DFT results

| formula | space group | measured | theory | result |
|---|---|---|---|---|
| monoclinic Co1 In7 Ni14 | C2/m | - | GGA-PBEsol | mass density 9.33 g cm⁻³; N(E<sub>F</sub>) 0.84 per eV per atom |
| vacancy-ordered double perovskite Cs2SnBr6 | Fm-3m | - | vdW-DF3-opt2 | mass density 4.61 g cm⁻³; decomposition energy (negative if stable) -82 meV atom⁻¹ |
| monoclinic Cd1 Co2 Mn3 O8 | C2/m | - | r²SCAN | mass density 5.67 g cm⁻³; decomposition energy (negative if stable) 71 meV atom⁻¹; crystal binding energy relative to isolated atoms 4.74 eV per atom |
| orthorhombic Ge1 Pt1 Se1 | Pca2<sub>1</sub> | density 10.52 g/cm³ (orthorhombic, X-ray density) | r²SCAN | mass density 10.33 g cm⁻³; crystal binding energy relative to isolated atoms 4.65 eV per atom |